First-principles data

Crystal & Space group & Theory & Enthalpy of formation [eV atom⁻¹] & experimental value \\
\hline
GeRb2S3 & No. 12 & r2SCAN & -1.01 & - \\
H3Li3Pt2 & No. 139 & PBEsol & -0.46 & - \\
Mo2CoP3 & P63/mmc & r2SCAN & -0.65 & - \\
Ba3OSi & No. 176 & HSE06 & -1.24 & - \\
C4NbScZr2 & No. 139 & r2SCAN & -0.85 & - \\
B3Ge2Li2NbO12 & No. 82 & r2SCAN & -2.36 & - \\
Se4SnSrZn & No. 23 & r²SCAN+rVV10 & -1.08 & - \\
TlSe & R-3m & r2SCAN & -0.34 & TlSe (I4/mcm): formation enthalpy = -0.318 eV/atom (298 K) \\
C2FeSc & No. 129 & PBEsol & -0.34 & - \\
BaAg2Se2 & I41/amd & r²SCAN+rVV10 & -0.99 & - \\
AuLuPd2 & No. 119 & PBEsol & -0.84 & - \\
LuZnCCl & P-3m1 & r²SCAN+D4 & -1.04 & - \\
BrITl2 & No. 166 & r²SCAN+rVV10 & -0.81 & - \\
Ni2P2SrY & No. 194 & r2SCAN & -1.15 & - \\
B2F4H4Li2 & No. 122 & r2SCAN & -1.76 & - \\
CMgN2Ti2 & No. 164 & r2SCAN & -1.34 & - \\